Simulation summary

crystal  symmetry  method  remark  magnetic moment [μB/atom]
cubic Mg1 Pd1 Zn2  #225  r²SCAN+rVV10  -  0.00
Sr6YGa(BO3)6  R-3  r²SCAN  -  0.00
orthorhombic Nb1 Pd3 Ta2  #51  r²SCAN  -  0.00
tetragonal In3 S6 Sc1  #141  HSE06  -  0.00
monoclinic Br2 F2 Sn1  #15  r²SCAN+rVV10  -  0.00
Cs2Pt(BrO3)6  R-3  r²SCAN  -  0.00
Ba2MnO4  Pnma  r²SCAN  -  0.00
monoclinic C2 Pr2 Te1  #15  r²SCAN  4f moments left out  0.00
orthorhombic Ag1 S1 Sb1  #62  r²SCAN  -  0.00
orthorhombic Ac3 In1 S6  #36  r²SCAN+rVV10  -  0.00
hexagonal Al2 Cu4 Ti3  #193  r²SCAN  -  0.48
rhombohedral Ge15 O56 Sc16 Sn1  #166  r²SCAN  -  0.00
U4Ni2C5  Pmmm  r²SCAN  -  0.00
triclinic In8 Mo12 O47  #1  r²SCAN  -  0.00
chalcopyrite TlCuSe2  -  r²SCAN  -  0.00
orthorhombic Ag1 Ba1 Pb4  #63  r²SCAN  -  0.00